* La5Ag2Sb (I4/mcm, #140), neutral silver vacancy (VAg), 32-atom cell: r²SCAN DOS near E_F (about ±0.4 eV) 1.183 states/eV per atom
* Ba3Hf2MoO9 (P-3m1, #164): GGA-PBEsol DOS near E_F (about ±0.4 eV) 0.227 states/eV per atom, degree of spin polarisation around E_F 54.57 %, maximum local spin moment 1.040 μ_B
* HfZrSnS2Te3Se (Cm): rVV10 DOS near E_F (about ±0.4 eV) 0.374 states/eV per atom, Hill shear modulus 10.21 GPa, Hill-averaged Young's modulus 26.94 GPa, highest Gamma-point phonon wavenumber of the calculated cell 307.8 cm⁻¹, ΔH_mix relative to HfZr2S2Te3Se (P1) and HfSn2S2Te3Se (P1) -19.58 meV atom⁻¹, Poisson's ratio from the Hill-averaged bulk and shear moduli 0.319
* SrPdAu4 (P-6m2), Ba substituting for Sr, 1 in 6: GGA-PBEsol DOS near E_F (about ±0.4 eV) 0.260 states/eV per atom
* Cr3Si4 (I4/mmm, #139), gallium atom occupying a silicon lattice site (GaSi) (next to 6 Cr and 4 Si), 1 in 20: r²SCAN DOS near E_F (about ±0.4 eV) 0.347 states/eV per atom
* Ta5Mo (C2/m, #12), hafnium atom occupying a tantalum lattice site (HfTa) (site 3 of 3), 1 in 20: r2SCAN+D3(BJ)-ATM DOS near E_F (about ±0.4 eV) 1.033 states/eV per atom
* TaW3MoN5 (P3m1), neutral O interstitial, 40-atom cell: r²SCAN DOS near E_F (about ±0.4 eV) 0.420 states/eV per atom
* D03 Fe3Ga, silicon atom occupying an iron lattice site (SiFe) (next to 8 Fe), 4.17% Si: AM05 DOS near E_F (about ±0.4 eV) 1.020 states/eV per atom, degree of spin polarisation around E_F -28.19 %, net spin magnetisation per cell 42.4 μ_B, maximum local spin moment 2.439 μ_B
* Pd12Zn3Bi (P4/mmm): r²SCAN DOS near E_F (about ±0.4 eV) 0.728 states/eV per atom
* Nb4Ir5 (I4/mmm, #139): r2SCAN+SOC (remark: doubtful: the cell's symmetry or starting geometry may have kept it from a lower structure) DOS near E_F (about ±0.4 eV) 0.676 states/eV per atom
* HfTiNi2Cu2Ga2 (P-4m2, #115), neutral hafnium-on-copper antisite (HfCu), 32-atom cell: HSE DOS near E_F (about ±0.4 eV) 0.304 states/eV per atom
* Ba2Sr7 (P-3m1, #164), neutral barium vacancy (VBa), 36-atom cell: GGA-PBEsol DOS near E_F (about ±0.4 eV) 1.391 states/eV per atom
* HfNb7Al2C6 (P3m1), Hg substituting for Al (next to 6 Al and 6 Nb), 25% Hg: HSE DOS near E_F (about ±0.4 eV) 0.200 states/eV per atom
* AuAgCuIn3 (C2/m, #12), neutral copper vacancy (VCu), 36-atom cell: r²SCAN DOS near E_F (about ±0.4 eV) 0.331 states/eV per atom
* LaGe3 (R-3m, #166): LDA (VWN) DOS near E_F (about ±0.4 eV) 0.446 states/eV per atom
* EuAgP (P63/mmc, #194): r²SCAN DOS near E_F (about ±0.4 eV) 1.932 states/eV per atom, degree of spin polarisation around E_F 99.17 %, maximum local spin moment 6.912 μ_B
* ScRhIn5 (P4/mmm, #123), neutral hydrogen interstitial (H_i), 28-atom cell: r2SCAN+D3(BJ) DOS near E_F (about ±0.4 eV) 0.309 states/eV per atom
* TaSn4S5Se5 (Cm, #8): HSE06+D3(BJ) DOS near E_F (about ±0.4 eV) 0.095 states/eV per atom
* TaIrAl (P-62m, #189), neutral tantalum-on-aluminum antisite (TaAl), 27-atom cell: HSE DOS near E_F (about ±0.4 eV) 0.333 states/eV per atom
* VO2 (Cmcm): r2SCAN-L DOS near E_F (about ±0.4 eV) 0.453 states/eV per atom, degree of spin polarisation around E_F 99.59 %, maximum local spin moment 1.711 μ_B
* Ni7Ag2 (P-31m, #162), neutral nickel vacancy (VNi) (next to 6 Ag and 6 Ni), 27-atom cell: BEEF-vdW DOS near E_F (about ±0.4 eV) 1.435 states/eV per atom, degree of spin polarisation around E_F -67.33 %, maximum local spin moment 0.654 μ_B
* Ba2Al3 (P-1, #2): BLYP DOS near E_F (about ±0.4 eV) 0.615 states/eV per atom
* Sb3Se2 (R-3m, #166), tellurium atom occupying a selenium lattice site (TeSe), 1 in 14: HISS DOS near E_F (about ±0.4 eV) 0.416 states/eV per atom
* HfB12 (hafnium dodecaboride) (Fm-3m, #225), carbon atom occupying a boron lattice site (CB), 8.33% C: HSE (remark: doubtful: this method may have relaxed the cell to another structure than the given one) DOS near E_F (about ±0.4 eV) 0.070 states/eV per atom
* UPdIn (P-62m): vdW-DF-cx DOS near E_F (about ±0.4 eV) 2.187 states/eV per atom, degree of spin polarisation around E_F 71.69 %, maximum local spin moment 2.140 μ_B [measured: ordered moment 1.5 μB (ZrNiAl type, single crystal, for U, square-up +-++- structure below 8.5 K, neutron diffraction)]
* Mo2GaC MAX phase (P63/mmc, #194), bromine atom occupying a carbon lattice site (BrC), 1 in 8: r2SCAN+D3(BJ)-ATM DOS near E_F (about ±0.4 eV) 0.509 states/eV per atom
* SrLaRu2Ge2 (P4mm, #99), neutral ruthenium-on-lanthanum antisite (RuLa), 24-atom cell: GGA-PBEsol DOS near E_F (about ±0.4 eV) 0.761 states/eV per atom
* Zr3SeTe5 (P3m1), neutral Te vacancy (site 5 of 5), 36-atom cell: rVV10 DOS near E_F (about ±0.4 eV) 0.428 states/eV per atom
* ZrTa4Nb3N8 (P3m1): DFT-LDA (remark: doubtful) DOS near E_F (about ±0.4 eV) 0.242 states/eV per atom
* SnSi6C2Ge5 (R3m, #160), gallium atom occupying a silicon lattice site (GaSi) (site 5 of 6), 1 in 18: r²SCAN DOS near E_F (about ±0.4 eV) 0.087 states/eV per atom
* Bi3SeS3 (P21/m), Cl substituting for Se, 1 in 4: HSE (remark: doubtful) DOS near E_F (about ±0.4 eV) 0.183 states/eV per atom
* TiV3C2P2 (P3m1, #156): HSE (remark: doubtful: the average over energy may be far from the value at the Fermi level itself, and can even change the other way) DOS near E_F (about ±0.4 eV) 0.284 states/eV per atom